DFT results

| formula | symmetry | method | result |
|---|---|---|---|
| Mg2SnSiN4 | I-42m, No. 121 | the study of doping limits (r2SCAN, against HSE06's band edges) | n-type doping limit below the conduction-band bottom 0.15 eV; p-type doping limit above the valence-band top 0.82 eV |
| cubic indium mononitride | - | the study of doping limits (r2SCAN, against HSE06's band edges) | n-type doping limit below the conduction-band bottom -2.44 eV; p-type doping limit above the valence-band top 0.10 eV; lower doping limit -2.44 eV |
| InGa2AlO6 | Pna2_1, No. 33 | the study of doping limits (r2SCAN, against HSE06's band edges) | n-type doping limit below the conduction-band bottom -0.46 eV |
| weberite strontium pyroantimonate | - | the study of doping limits (r2SCAN, against HSE06's band edges) | n-type doping limit below the conduction-band bottom -0.94 eV; p-type doping limit above the valence-band top 0.81 eV |
| spinel Y2ZnSe4 | - | the study of doping limits (r2SCAN+rVV10, against HSE06's band edges) | n-type doping limit below the conduction-band bottom -1.00 eV; p-type doping limit above the valence-band top 0.26 eV; higher doping limit 0.26 eV |
| BaZn(CN2)2 | Pbca, No. 61 | the study of doping limits (r2SCAN+rVV10, against HSE06's band edges) | n-type doping limit below the conduction-band bottom 1.445 eV; p-type doping limit above the valence-band top 1.02 eV |
| Zn3Al2S6 | R3 | the study of doping limits (r2SCAN, against HSE06's band edges) | n-type doping limit below the conduction-band bottom 1.04 eV; p-type doping limit above the valence-band top 0.99 eV |
| InGa2N3 | Cmc21 | the study of doping limits (r2SCAN, against HSE06's band edges) | n-type doping limit below the conduction-band bottom -1.40 eV; p-type doping limit above the valence-band top 0.07 eV |